Calculated properties

## Hf₃₀.₅Ba₁₁.₃O₂₉.₇N₂₈.₅ glass
r²SCAN+rVV10 results
remark: a learned potential made the glass
density ρ: 8.202 g/cm^3
Young's modulus E: 99.069 GPa
mean cation coordination number: 5.692
average bond distance: 2.332 Å
per-atom formation energy: -2.576 eV per atom

## amorphous La60Al33Sc7 oxynitride with 43% N
r²SCAN+rVV10 results
remark: a learned potential made the glass
density ρ: 5.392 g/cm^3
Young's modulus E: 93.496 GPa
mean cation coordination number: 5.362
average bond distance: 2.322 Å
per-atom formation energy: -2.599 eV per atom

## Si-Al-P-O glass (cation ratio Si:Al:P = 59:36:5)
r²SCAN+rVV10 results
remark: a learned potential made the glass
density ρ: 2.430 g/cm^3
Young's modulus E: 75.054 GPa
mean cation coordination number: 4.058
average bond distance: 1.673 Å
per-atom formation energy: -2.973 eV per atom

## germanium-tellurium-selenium glass (5 at.% Ge, 80 at.% Te and 15 at.% Se)
r²SCAN+rVV10 results
remark: a learned potential made the glass
density ρ: 5.51 g/cm^3

## glassy zirconium-silicon (73 at.% Zr and 27 at.% Si)
DFT (r2SCAN) results
remark: a learned potential made the glass
density ρ: 5.98 g/cm^3

## As₅Sb₂Te₃ glass
r²SCAN+rVV10 results
remark: a learned potential made the glass
density ρ: 5.57 g/cm^3

## silicon-arsenic-tellurium glass (36 at.% Si, 24 at.% As and 40 at.% Te)
r²SCAN+rVV10 results
remark: a learned potential made the glass
density ρ: 4.28 g/cm^3

## indium-selenium glass (6 at.% In and 94 at.% Se)
r²SCAN+rVV10 results
remark: a learned potential made the glass
density ρ: 4.41 g/cm^3

## Hf-Ba-Al-O glass (cation ratio Hf:Ba:Al = 66:22:12)
r²SCAN+rVV10 results
remark: a learned potential made the glass
density ρ: 7.493 g/cm^3
Young's modulus E: 92.535 GPa
mean cation coordination number: 6.142
average bond distance: 2.260 Å
per-atom formation energy: -3.593 eV per atom

## Al-Si-Ta-Ti-O glass (cation ratio Al:Si:Ta:Ti = 52:26:15:7)
a learned potential results
density ρ: 3.510 g/cm^3
number density (ρN): 73.581 atoms/nm³
mean cation coordination number: 4.450

## Hf-doped Ta₂O₅ glass (6 cation % Hf)
r²SCAN+rVV10 results
remark: a learned potential made the glass
density ρ: 7.546 g/cm^3
Young's modulus E: 96.822 GPa
mean cation coordination number: 5.718
average bond distance: 1.972 Å
per-atom formation energy: -3.053 eV per atom

## germanium-selenium-sulfur glass (28 at.% Ge, 62 at.% Se and 10 at.% S)
r²SCAN+rVV10 results
remark: a learned potential made the glass
density ρ: 3.911 g/cm^3
Young's modulus E: 13.395 GPa
average coordination number: 2.557
average bond distance: 2.355 Å
per-atom formation energy: -0.179 eV per atom